Simulation summary

ReFe$_{2}$Ni (P4/mmm), P = 2.5 GPa by PBEsol+SOC → density of states within about 0.2 eV of the Fermi level 1.259 states/eV per atom, largest spin moment on one atom 1.167 μB, largest orbital moment on one atom, in size 0.079 μB
TiAlCu$_{2}$ (P4/nmm) by optPBE-vdW → density of states within about 0.2 eV of the Fermi level 0.614 states/eV per atom
NbRu$_{5}$Si$_{4}$ (P4/mmm) by WC → density of states within about 0.2 eV of the Fermi level 0.393 states/eV per atom
TiMo$_{2}$NbC$_{2}$ (Pm) by HISS → density of states within about 0.2 eV of the Fermi level 0.304 states/eV per atom
BaHfBi$_{2}$ (R$\bar{3}$m), biaxially strained by -1% in the (0001) plane by LDA (VWN) → density of states within about 0.2 eV of the Fermi level 0.255 states/eV per atom, mean Fermi velocity 5.684 10⁵ m/s
Ra2YMoO6 (Fm-3m), +1.5% biaxial strain in the (001) plane, other dimensions held by r²SCAN → density of states within about 0.2 eV of the Fermi level 0.415 states/eV per atom, energy relative to the unstrained cell 7.374 meV/atom, mean in-plane stress, positive in tension 4.913 GPa
Hf$_{3}$Zn$_{2}$In (P4/mmm) by HSE06 → density of states within about 0.2 eV of the Fermi level 0.582 states/eV per atom
SrYRu2Ge2 (P4mm) by MS0 → density of states within about 0.2 eV of the Fermi level 0.601 states/eV per atom
SrYPtGa (Amm2) by WC → density of states within about 0.2 eV of the Fermi level 0.729 states/eV per atom, mean Fermi velocity 3.168 10⁵ m/s
ScPt$_{5}$Si (P4/mmm) by HSE06 → density of states within about 0.2 eV of the Fermi level 0.229 states/eV per atom
Sr2CdCu (R3m) by r²SCAN → density of states within about 0.2 eV of the Fermi level 0.704 states/eV per atom, mean Fermi velocity 5.029 10⁵ m/s, Drude plasma energy (mean over directions) 4.366 eV, Drude plasma energy (in the basal plane) 4.451 eV, Drude plasma energy (along c) 4.189 eV, resistivity times mean free path, ρλ (mean over directions) 16.65 10⁻¹⁶ Ω m²
LaAg2Al3 (P6/mmm), on the lattice of LaPd2Al3 by rMS-RPBEl → density of states within about 0.2 eV of the Fermi level 0.270 states/eV per atom
ZnAg$_{6}$Al (P$\bar{6}$m2), lattice parameters set to MgAg$_{6}$Al values by HSE06 → density of states within about 0.2 eV of the Fermi level 0.268 states/eV per atom
AgAlF$_{6}$ (R$\bar{3}$) by SOGGA11 (remark: doubtful: a missing or small moment may come from starting with too little spin, or none) → density of states within about 0.2 eV of the Fermi level 1.365 states/eV per atom
cobalt monoboride (Cmcm), strained +1.12% in shear between [010] and [100] by SCAN+rVV10 → density of states within about 0.2 eV of the Fermi level 0.313 states/eV per atom, mean Fermi velocity 3.355 10⁵ m/s, energy relative to the unstrained cell 0.377 meV/atom, shear stress 1.779 GPa
Ti3Ge (Pm-3n), on the lattice of Ti3Sn by PBEsol+SOC → density of states within about 0.2 eV of the Fermi level 1.733 states/eV per atom, largest spin moment on one atom 0.000 μB
Hf$_{2}$Ti$_{2}$CN$_{3}$ (Pmmm) by GGA-PBEsol → density of states within about 0.2 eV of the Fermi level 0.339 states/eV per atom, shear modulus (Hill average) 188.7 GPa, Young's modulus (Hill average) 460.9 GPa, Poisson's ratio (Hill average) 0.222, longitudinal speed of sound in a polycrystal 7.303 km/s, transverse speed of sound in a polycrystal 4.367 km/s
W$_{2}$TiSiC$_{4}$ (P3m1), biaxially strained by +2% in the (0001) plane by HISS → density of states within about 0.2 eV of the Fermi level 0.366 states/eV per atom, energy relative to the unstrained cell 11.44 meV/atom, mean in-plane stress, positive in tension 7.390 GPa
BaAgGe (P4/nmm) by HSEsol → density of states within about 0.2 eV of the Fermi level 0.667 states/eV per atom
CoNi$_{2}$Ge$_{3}$ (P4/mmm) by GGA-PBEsol → density of states within about 0.2 eV of the Fermi level 0.637 states/eV per atom, spin polarisation near the Fermi level -26.49 %, largest spin moment on one atom 0.473 μB
Ni$_{4}$GaGe$_{3}$ (Im$\bar{3}$m) by LDA → density of states within about 0.2 eV of the Fermi level 0.432 states/eV per atom
Sn3SiGe4 (Amm2) by LAK → density of states within about 0.2 eV of the Fermi level 0.029 states/eV per atom
VWTi2Si4 (Pmm2) by r²SCAN → density of states within about 0.2 eV of the Fermi level 0.521 states/eV per atom
Tl$_{3}$InP$_{2}$Bi$_{2}$ (C2) by r2SCAN-L → density of states within about 0.2 eV of the Fermi level 0.076 states/eV per atom